We ran LAK on r2SCAN geometries on the P-4m2 phase of Si3Ge with aluminum substituted for 6.25% of its germanium atoms (7.5×10²⁰ dopants per cm³) (ordered alloy, periodic dopants in charge state q = 0, undoped lattice parameters from r2SCAN, w/o SOC) (remark: not checked against measurements) and found that its valence band maximum relative to the Fermi level is 0.263 eV and its E_CBM − E_F is 1.161 eV.
When InP (F-43m) with a substitutional silicon concentration of 1.2×10²¹ cm⁻³ (6.25% of the phosphorus sublattice) (neutral dopants in a periodic supercell, lattice constants fixed at the undoped r2SCAN+rVV10 values, without SOC) is calculated with HSE06 on r2SCAN geometries (remark: not checked against measurements), the valence band maximum relative to the Fermi level in the undoped crystal with the same hole density and a uniform neutralising background is 0.289 eV.
When Si (Fd-3m) with Al on 0.463% of the Si sites (2.3×10²⁰ cm⁻³) (periodic array of neutral dopants, at the undoped r2SCAN lattice, no spin-orbit coupling) is calculated with LAK on r2SCAN geometries (remark: not checked against measurements), the valence band maximum relative to the Fermi level is 0.107 eV and the E_CBM − E_F is 1.205 eV.
When 2H-MoSe2 (space group P63/mmc) with As replacing 2.08% of the Se atoms (6.7×10²⁰ cm⁻³) (layered bulk, periodic dopants (q = 0), undoped r2SCAN+rVV10 cell, w/o SOC) is calculated with TASK on r2SCAN+rVV10 geometries (remark: not checked against measurements; the sampled k-points may miss some valleys), the valence band maximum relative to the Fermi level is 0.277 eV and the E_CBM − E_F is 1.435 eV.
We ran HSE06 on r2SCAN geometries on bulk SiGe (F-43m) in which 3.12% of the silicon sites are occupied by indium (impurity density 7.3×10²⁰ cm⁻³) (ordered alloy, periodic dopants in charge state q = 0, undoped lattice parameters from r2SCAN, w/o SOC) (remark: not checked against measurements) and found that its valence band maximum relative to the Fermi level in the undoped crystal with the same hole density and a uniform neutralising background is 0.295 eV.
We ran TASK on r2SCAN geometries on Ga-site-doped GaN (P63mc, [Mg]/([Mg]+[Ga]) = 6.25%, N_Mg = 2.7×10²¹ cm⁻³) (periodic dopants in charge state q = 0, undoped lattice parameters from r2SCAN, w/o SOC) (remark: not checked against measurements; the Fermi level is uncertain) and found that its valence band maximum relative to the Fermi level is 0.177 eV and its E_CBM − E_F is 3.258 eV.
We ran LAK on r2SCAN geometries on P-4m2 Si3Ge doped with 1.5×10²¹ cm⁻³ Ga (4.17% of the Si sites) (ordered alloy, periodic array of neutral dopants, site beside 2 Si and 2 Ge, at the undoped r2SCAN lattice, site symmetry mm2, no spin-orbit coupling) (remark: not checked against measurements; another form is close in energy, and other methods may prefer it) and found that its valence band maximum relative to the Fermi level in the undoped crystal with the same hole density and a uniform neutralising background is 0.420 eV.
We ran HSE06 on r2SCAN geometries on Tl-doped Si (Fd-3m, 7.7×10²⁰ cm⁻³, 1.56 at.% substitutional Tl) (periodic dopants in charge state q = 0, undoped lattice parameters from r2SCAN, w/o SOC) (remark: not checked against measurements) and found that its valence band maximum relative to the Fermi level is 0.226 eV and its E_CBM − E_F is 1.147 eV.
When InP (F-43m) with a substitutional beryllium concentration of 1.2×10²¹ cm⁻³ (6.25% of the indium sublattice) (neutral dopants in a periodic supercell, lattice constants fixed at the undoped r2SCAN+rVV10 values, without SOC) is calculated with LAK on r2SCAN geometries (remark: not checked against measurements), the valence band maximum relative to the Fermi level is 0.249 eV and the E_CBM − E_F is 1.843 eV.
We ran TASK on r2SCAN+rVV10 geometries on V-doped 2H-WSe2 (P63/mmc) with 2% of W sites substituted (3.2×10²⁰ cm⁻³) (layered bulk, periodic dopants (q = 0), undoped r2SCAN+rVV10 cell, w/o SOC) (remark: not checked against measurements; the sampled k-points may miss some valleys) and found that its valence band maximum relative to the Fermi level is 0.172 eV and its E_CBM − E_F is 1.525 eV.
When GaAs (F-43m) with C on 1.56% of the As sites (3.4×10²⁰ cm⁻³) (periodic array of neutral dopants, at the undoped r2SCAN lattice, no spin-orbit coupling) is calculated with r²SCAN (remark: not checked against measurements), the valence band maximum relative to the Fermi level in the undoped crystal with the same hole density and a uniform neutralising background is 0.143 eV.
When the P-4m2 phase of Si3Ge with boron substituted for 0.694% of its silicon atoms (2.5×10²⁰ dopants per cm³) (ordered alloy, periodic array of neutral dopants, site beside 4 Si, at the undoped r2SCAN lattice, site symmetry -42m, no spin-orbit coupling) is calculated with TASK on r2SCAN geometries (remark: not checked against measurements; another form is close in energy, and other methods may prefer it), the valence band maximum relative to the Fermi level is 0.165 eV and the E_CBM − E_F is 0.897 eV.
When crystalline silicon (Fd-3m) doped to 1.5×10²¹ cm⁻³ with substitutional boron (3.12 atomic percent) (periodic dopants in charge state q = 0, undoped lattice parameters from r2SCAN, w/o SOC) is calculated with LAK on r2SCAN geometries (remark: not checked against measurements), the valence band maximum relative to the Fermi level in the undoped crystal with the same hole density and a uniform neutralising background is 0.390 eV.
We ran HSE06 on r2SCAN geometries on bulk GaAs (F-43m) in which 3.12% of the arsenic sites are occupied by germanium (impurity density 6.9×10²⁰ cm⁻³) (periodic dopants in charge state q = 0, undoped lattice parameters from r2SCAN, w/o SOC) (remark: not checked against measurements) and found that its valence band maximum relative to the Fermi level in the undoped crystal with the same hole density and a uniform neutralising background is 0.232 eV.
We ran r²SCAN on bulk InAs (F-43m) in which 1.56% of the arsenic sites are occupied by carbon (impurity density 2.8×10²⁰ cm⁻³) (neutral dopants in a periodic supercell, lattice constants fixed at the undoped r2SCAN+rVV10 values, without SOC) (remark: not checked against measurements) and found that its valence band maximum relative to the Fermi level in the undoped crystal with the same hole density and a uniform neutralising background is 0.115 eV.
We ran TASK on r2SCAN+rVV10 geometries on 2H-MoSe2 (P63/mmc) with As on 1.56% of the Se sites (5.0×10²⁰ cm⁻³) (bulk layered crystal, periodic array of neutral dopants, at the undoped r2SCAN+rVV10 lattice, no spin-orbit coupling) (remark: not checked against measurements; the sampled k-points may miss some valleys) and found that its valence band maximum relative to the Fermi level in the undoped crystal with the same hole density and a uniform neutralising background is 0.253 eV.